Computed values

CoPS (Pmn21) by r2SCAN → calculated E_gap 0.38 eV; vs measured: CoPS (pyrite-type derivative, tetragonal): band gap = 0.4 eV (298 K)
Ti6InPb (Pm-3) by PBEsol → E_f -0.15 eV/atom
HgPb4S5 (R-3m, no. 166) by MACE-MPA-0 (machine-learned potential) → E_f -0.42 eV/atom
VAg3Cu2 (P4/mmm, no. 123) by PBEsol (remark: not the ground state; doubtful) → density of states N(E) averaged over approximately E_F ± 0.2 eV 0.647 states/eV per atom, G_H 51.30 GPa, Young's modulus (Voigt–Reuss–Hill average) 138.0 GPa, C11 251.0 GPa, C12 83.59 GPa, C13 121.3 GPa